| Compound | Space group | Case | Method | Result |
|---|---|---|---|---|
| tausonite (SrTiO3) | - | erbium substitutional on strontium | r²SCAN | minimum Er–O interatomic distance in charge state +1 2.33 Å; distance of the Er atom from the lattice site, charge +1 0.43 Å |
| YAG (Y3Al5O12) | No. 230 | erbium substitutional on yttrium | DD-RSH-CAM | minimum Er–O interatomic distance in charge state 0 2.31 Å; distance of the Er atom from the lattice site, charge 0 0.00 Å |